Simulation summary

formula  symmetry  system  functional  remark  result
CaBi2TiO6  R3  -  r2SCAN+D3(BJ)-ATM  -  electron effective mass 1.62 m_e
monoclinic Co5Ir  C2/m, No. 12  -  DFT-r2SCAN  -  D(E) averaged from about 0.2 eV below to about 0.2 eV above EF 0.802 states/eV per atom; DOS spin polarization near EF -56.06 %; largest local magnetic moment (spin contribution) 2.015 μB
cubic Nb3Se  Pm-3n, No. 223  -  DFT-PBEsol  -  enthalpy of formation -0.25 eV/atom
rhombohedral Pb4CdTe5  R-3m, No. 166  -  DFT-HSE06  -  calculated minimum direct band gap 1.114 eV
trigonal SrZnCdF6  P312, No. 149  -  DFT-PBEsol  without LO-TO splitting  top zone-centre optical mode 421 cm-1
cubic Fr2AgAsCl6  Fm-3m, No. 225  +2.4% biaxial strain in the (001) plane  r2SCAN+rVV10  -  cell volume per atom 29.0 Å³/atom
SrAlGaB2O7  R3  +3% biaxial strain in the (0001) plane, other dimensions held  DFT-r2SCAN  -  strain energy 18.65 meV/atom; half-trace of the in-plane stress tensor (compression negative) 6.604 GPa
ReWSe2Te2  P3m1  -  rVV10  -  D(E) averaged from about 0.2 eV below to about 0.2 eV above EF 0.558 states/eV per atom; DOS spin polarization near EF 34.95 %; arithmetic mean of the Voigt and Reuss shear moduli 18.66 GPa; Young's modulus (Voigt–Reuss–Hill average) 48.30 GPa; C11 78.02 GPa; C12 37.78 GPa
ScPt2Zn  I4/mmm  -0.75% uniaxial strain along [100]  SCAN+rVV10  -  cell volume per atom 15.1 Å³/atom
orthorhombic Ga3GeSe2  Immm, No. 71  -  PET-OMAD-S (machine-learned potential)  -  minimum optical phonon frequency ω_min at the Γ point (imaginary modes negative) 23.93 cm-1
rhombohedral InAl2BSb4  R3m, No. 160  -  DFT-PBEsol  -  calculated bandgap 0.00 eV
trigonal Ru3CuAl2  P3m1, No. 156  -  r2SCAN-L  -  D(E) averaged from about 0.2 eV below to about 0.2 eV above EF 0.913 states/eV per atom